the iron aluminum germanide Fe₄Al₃Ge in P4/mmm, no. 123 was studied in r2SCAN meta-GGA, where its E_form equals -0.08 eV per atom.
Bi₄CuGeIr₇Te₃Se₈ in R3, no. 146 was studied in r2SCAN meta-GGA, where its E_form equals -0.33 eV per atom.
trirutile V₂WO₆ was studied in r²SCAN+U, with HSE06's ε∞, where its static k value equals 200.0.
Pb₂GeTa₄O₁₃ in P2₁, no. 4 was studied in Boltzmann equation in r²SCAN, where its mean phonon Γ/ω (r2SCAN, 300 K) equals 17.3 %.
Within r2SCAN meta-GGA, Cu₆Cr₃RhMo₄O₂₄ in C2/c, no. 15 is found to have a ρ_calc of 5.94 g/cm³, a decomposition energy (negative if stable) of 23 meV/atom and a cohesive energy per atom of 5.07 eV per atom.
the titanium tin oxide Ti₃SnO in Cmcm, no. 63 was studied in the Boltzmann equation for a metal (on r²SCAN's electron-phonon coupling, with PBEsol's spin-orbit correction), where its electronic mean free path ℓ at T = 300 K from r²SCAN, with any spin–orbit coupling correction included equals 2.1 nm, its phonon-limited electrical resistivity at 300 K equals 83.85 μΩ·cm, its line resistivity at 8 nm linewidth and 300 K (square cross-section, r2SCAN with any spin-orbit coupling correction) equals 70.0 μΩ·cm, its electron Drude lifetime τD at T = 300 K from r2SCAN, with spin–orbit correction if any equals 5.6 fs, its maximum-to-minimum directional resistivity ratio from r2SCAN with any spin-orbit coupling correction equals 2.11 and its r2SCAN electron-phonon resistivity at 300 K in the lowest-resistivity direction, including any SOC correction equals 60.71 μΩ·cm.
Within optB86b-vdW, the aluminum titanium telluride AlTiTe in P4/nmm, no. 129 is found to have a ρ_calc of 5.67 g/cm³, a decomposition energy (negative if stable) of 135 meV/atom and a density of states at the Fermi level of 0.60 per eV per atom.
CuCdZnAlTe₄ in I-4, no. 82 was studied in an optimally tuned hybrid (PBE-based, with a spin-orbit correction), where its calculated optimally tuned hybrid-functional separation between the lowest direct gap and the fundamental gap equals 0.00 eV.
Within DD-r²SCANH with spin-orbit coupling, wurtzite AgI is found to have a calculated Eg of 3.01 eV. Experiment gives it a band gap of 2.8 eV (wurtzite, 300 K).
Within r2SCAN meta-GGA, CrMnCo4GaSn in P4/mmm is found to have a volume per atom of 12.3 Å^3/atom.
the barium magnesium fluoride Ba₂Mg₃F₁₀ in C2/m, no. 12 was studied in r2SCAN meta-GGA, where its net magnetization equals 0.00 Bohr magnetons per atom.
HfP₂O₇ in P2₁, no. 4 was studied in r2SCAN meta-GGA, where its ρ_calc equals 4.00 g/cm³, its decomposition energy (negative if stable) equals 18 meV/atom and its cohesive energy per atom equals 6.17 eV per atom. In experiments on HfP2O7 (Pa-3), the density is 4.278 g/cm³ (X-ray).
Within r²SCAN, for the best-conducting or the mean polarisation, Ho₈Bi₃O₈Te in P-3m1, no. 164 is found to have a photon energy at which the imaginary part of the interband dielectric function reaches 1 (highest-conductivity polarization or polarization average) of 1.02 eV.
Be₅SeS₄ in I-4m2, no. 119 was studied in DD-RSH-CAM with spin-orbit coupling, where its calculated Eg equals 4.26 eV.
In₄GeAs₃ in I-42m, no. 121 (spin-orbit: if heavy) was studied in r2SCAN meta-GGA, where its line resistivity at 8 nm linewidth and 300 K (square cross-section, r2SCAN with any spin-orbit coupling correction) equals 83.4 μΩ·cm.
Within r2SCAN meta-GGA, a (100)-oriented thiospinel ZnCo₂S₄ surface (spin-unpolarized) (remark: may be polar) is found to have an E_surf of 1.08 J/m².
Within Boltzmann equation in PET-MAD, on a structure that the potential relaxed and DFT didn't, SrBi₄Si₃O₁₃ in P6₃, no. 173 (temperature: 300) is found to have a MLIP-BTE average phonon linewidth normalized by frequency at 300 K of 8.22 %.
Y₃GeS₂ in P3₁12, no. 151 was studied in r2SCAN meta-GGA, where its ratio of the second-largest to the largest principal plasma energy equals 1, its solar absorptivity of a planar surface equals 60 %, its daylight transmittance at a film thickness of 10 nm equals 51 %, its −ε′/ε″ (633 nm) equals 0.00, its reflectivity at 633 nm equals 29 % and its polarization contrast in reflectance at 633 nm equals 2 points.
NiMn(BO3)2 in R-3 was studied in Slack's formula on r²SCAN+U's elastic constants, where its phonon thermal conductivity at T = 300 K (Slack model) equals 23.0 W/(m·K).
Rb₂Na₂Sn₂Sb₂BrCl in R3m, no. 160 (temperature: 300) was studied in r²SCAN+rVV10, where its lattice thermal conductivity along the c axis at 300 K (BTE, r2SCAN) equals 0.57 W/(m·K).
Within HSE06 hybrid DFT, the strontium oxide SrO₂ in P3₁21, no. 152 is found to have a calculated minimum direct band gap of 5.42 eV.
PdPb intermetallic in Pnma, no. 62 was studied in r2SCAN meta-GGA, where its ρ_calc equals 12.23 g/cm³, its decomposition energy (negative if stable) equals -16 meV/atom, its cohesive energy per atom equals 3.75 eV per atom and its density of states at the Fermi level equals 0.35 per eV per atom.
the rhenium ruthenium osmium boride Re₃Ru₂OsB₉ in P3m1, no. 156 was studied in Meep, on r²SCAN, where its WGP ER (λ = 248 nm) equals 40.3 dB and its transmission of the wire grid at 248 nm equals 40 %.
γ-Y₂Si₂O₇ in P2₁/c, no. 14 was studied in DD-r²SCANH with spin-orbit coupling, where its smallest vertical gap relative to the band gap Eg, both from DD-r2SCANH equals 0.07 eV.